DFT results

monoclinic Y2CoIr2Ni (space group C2/m) | r²SCAN | mean Ni-site bond distance (CN = 12) 2.812 Å
monoclinic CrWNi10 (space group Cm) | PBEsol | mean Ni-site bond distance (CN = 12) 2.483 Å
monoclinic NiAu5 (space group P2/m) | PBEsol | mean Ni-site bond distance (CN = 12) 2.812 Å
monoclinic WTaMoNi5 (space group Cm) | PBEsol | mean Ni-site bond distance (CN = 12) 2.596 Å
monoclinic Co3Ni3Sn2 (space group Pm) | PBEsol | mean Ni-site bond distance (CN = 12) 2.600 Å
monoclinic Cu4NiSn (space group C2) | r²SCAN | mean Ni-site bond distance (CN = 12) 2.627 Å
monoclinic Ni2In (space group C2/m) | PBEsol | mean Ni-site bond distance (CN = 12) 2.669 Å